First-principles data

Formula, System, Functional, Remark, avg. N-host bond length (N in atomic layer 2) [Å], "Average N bond length to host neighbours, layer 3 (under a dimer row) [Å]"
clean Ge(001)-(2×1) under −3.0% biaxial strain, "neutral N atom on Ge's site, 1.20 nm² surface cell", r2SCAN+rVV10, includes a rearrangement of the surface, 2.04, 2.04